AgCu3Pd2, slab model of the (101) surface, ~8 Å thick ({310} of the parent cubic lattice) by HISS => E_vac − EF 4.36 eV
tetragonal AlCu4Ga3Sc2 [P-4m2] by r2SCAN+rVV10 => electronic density of states near the Fermi level (within about 0.4 eV) 0.479 states/eV per atom
monoclinic Na2Se3Zr [C2/m] by WC => calculated max. energy gap near EF 1.255 eV, calculated energy separation between the highest filled and lowest empty states 1.255 eV
D019 Ti3Sn [P63/mmc] by rVV10 => electronic density of states near the Fermi level (within about 0.4 eV) 1.258 states/eV per atom